Calculated properties

Crystal, Space group, Functional, Remark, Formation energy referenced to the Pm phases of Sn₃GeSi₂N₈ and Hf₃GeSi₂N₈ [meV per atom]
ordered HfSn₀.₅Ge₀.₅SiN₄, Pm, MACE-MPA-0 (machine-learned potential), doubtful: the cell and its end members may not have kept one structure, 0.357